First-principles data

Task: estimate the r²SCAN result for CrTiN2 (P4/mmm).
Answer: mean atomic volume 9 Å^3/atom

Q: What does GGA-PBE give for Ag2Co7Sn2Bi (No. 156)?
A: The mean atomic volume is 15 Å^3/atom.